| Compound | Space group | Case | Method | Bader charge of O (ground state) [e] | Change in the Bader charge of O (from the perfect crystal) [e] |
|---|---|---|---|---|---|
| α-quartz SiO2 | P3221 | Sn on Si's site next to a vacancy of O, charge +2, atom: O with 1 Si at 1.63 Å and 1 Sn at 1.93 Å, 1.9 Å from the defect | r²SCAN | -1.36 | 0.26 |